Computed values

B2GP-PLYP-D3(BJ)//ωB97X-D3(BJ) predicts that the gas-phase dissociative electron attachment e⁻ + SnMe2I2 → SnMeI2 + CH3⁻ (remark: not checked against measurements) has a thermodynamic threshold energy at 0 K of 2.76 eV.